Calculated properties

Lu4PAsSb2 (space group P2/m) was studied in DFT (r2SCAN), where its mean distance from the Lu site to its 6 nearest neighbours equals 2.923 Å.
the lutetium scandium indium nitride LuSc$_2$InN$_4$ (space group P2/m) was studied in DFT (PBEsol), where its mean distance from the Lu site to its 6 nearest neighbours equals 2.324 Å.